Sr2MnPt4Ge3 in P-4m2; r²SCAN; distance between the nearest platinum and germanium atoms 2.50 Å; distance between the nearest manganese and platinum atoms 2.57 Å; distance between the nearest strontium and platinum atoms 3.34 Å